Calculated properties

The reaction GeCl2(g) → GeCl2* (addition to dangling bonds; the Ge atom bridges the two sites) at two bonded surface atoms (bare Si and bare Si) on otherwise H-terminated Si(110) (1.25 nm² surface cell) was studied in HSE06-D3(BJ)//r2SCAN+rVV10 (remark: r2SCAN+rVV10 missed its lab check on barriers; a barrierless path may exist; a lower path may exist), where its activation barrier (from the adsorbed state) equals 0.12 eV, its transition-state energy (relative to the separated reactants) equals -0.94 eV and its reverse barrier equals 0.63 eV.
Within RPBE//r2SCAN+rVV10, the ligand transfer F* + NbCl5 → Cl* + NbFCl4, which hands Cl to the added Al atom (originally bonded to 5 F) on α-AlF3(01-12) with one added AlF3 unit (1.92 nm² cell) (remark: r2SCAN+rVV10 missed its lab check on barriers; a higher saddle may lie on the way; a lower path may exist; the barrier may be largely the molecule's release from another site) is found to have an activation barrier (from the adsorbed state) of 0.76 eV, a transition-state energy (relative to the separated reactants) of 0.53 eV, a reverse barrier (from the adsorbed products) of 0.73 eV and an overall barrier (largest rise from any state to a later one, desorption included) of 0.76 eV.
The etch step (*O)Si(OH)3 + H2O(g) + NH3(g) → *OH + NH3(g) + Si(OH)4(g) (H2O breaking the last Si-O back bond, with NH3 as the proton's relay; once the site has reacted with 2 H2O) on α-cristobalite SiO2(101) with 4.9 single silanols per nm² (1.63 nm² cell) was studied in HSE06-D3(BJ)//r2SCAN+rVV10 with a ωB97M-V cluster correction (remark: r2SCAN+rVV10 missed its lab check on barriers), where its activation barrier (from the adsorbed state) equals 1.20 eV, its transition-state energy (relative to the separated reactants) equals -0.02 eV, its reverse barrier (from an intermediate) equals 0.88 eV and its overall barrier (largest rise from any state to a later one, desorption included) equals 1.93 eV.
The reaction AsCl3(g) → AsCl2* + Cl* (dissociative adsorption) at two bonded surface atoms (bare Ge and bare Ge) on otherwise H-terminated Ge(110) (1.36 nm² surface cell) was studied in HSE06-D3(BJ)//r2SCAN+rVV10 with a ωB97M-V cluster correction (remark: r2SCAN+rVV10 missed its lab check on barriers), where its activation barrier (from the adsorbed state) equals 0.27 eV, its transition-state energy (relative to the separated reactants) equals -0.32 eV, its reverse barrier equals 1.96 eV and its overall barrier (largest rise from any state to a later one) equals 0.27 eV.